{"formula": "C7H8N2O2", "sg": "P-1", "xc": "r2SCAN+rVV10", "nitrogen 2p occupation number per atom": 3.5, "occupied N 2p band center relative to the valence band maximum [eV]": -5.66}
{"formula": "SrGa2AlGe", "sg": "Imm2", "xc": "DFT-r2SCAN", "gallium 4s occupation number per atom": 1.1, "occupied Ga 4s band center relative to the Fermi level [eV]": -6.84, "gallium 4p occupation number per atom": 2.3, "occupied Ga 4p band center relative to the Fermi level [eV]": -3.82, "aluminum 3p occupation number per atom": 2.0, "occupied Al 3p band center relative to the Fermi level [eV]": -4.28}